Calculated properties

Bis(ethylcyclopentadienyl)ruthenium adsorbed on a full inhibitor layer of (dimethylamino)trimethylsilane (bound by SiMe3(NMe2) → SiC5H14N* + ½ H2; 0.9 per nm²) on bare Pnma-NiSi(010) (b < a, c) (1.13 nm² periodic slab model) was studied in r2SCAN+rVV10 (remark: the slab has a lower form), where its shortest H–Ni distance between the molecule and the surface (H in the molecule, Ni in the surface) equals 2.29 Å, its precursor Ru height relative to the top of the undisturbed layer (highest heavy atom) equals 0.0 Å and its Bader net charge of the adsorbate equals -0.09 e.